First-principles data

According to r2SCAN meta-GGA, MnPd2Zn (I4/mmm, tetragonal) has a reflectivity at 450 nm of 62 %, a reflectivity at 550 nm of 62 %, a reflectivity at 633 nm of 62 % and a reflectivity at 650 nm of 62 %.

At the r²SCAN+U+rVV10 level, I8Li6Ti (R-3m, rhombohedral) shows an energy above the convex hull of 2 meV atom⁻¹, a mass density of 4.33 g/cm^3 and a formation enthalpy with spin-orbit coupling of -1.278 eV per atom.

According to r2SCAN meta-GGA, LaMgO6SrTa (Pc, monoclinic) has a CBM effective mass of 2.40 m0.

According to r²SCAN+rVV10, C12H36GaI3O6S6 (R-3, rhombohedral) has an average Ga Bader charge of 2.08 e, an average H Bader charge of 0.10 e, an average C Bader charge of -0.23 e, an average O Bader charge of -1.32 e, an average S Bader charge of 1.20 e and an average I Bader charge of -0.73 e.